DFT results

gaseous [BeCl2]2 | PBE0-D3(BJ) | shortest center-to-ligand Be-Cl distance 1.822 Å | longest center-to-ligand Be-Cl distance 1.993 Å | IAO charge on the central Be 1.49 e | QTAIM atomic charge q(Be) at the central atom 1.70 e | distance between the two central atoms 2.539 Å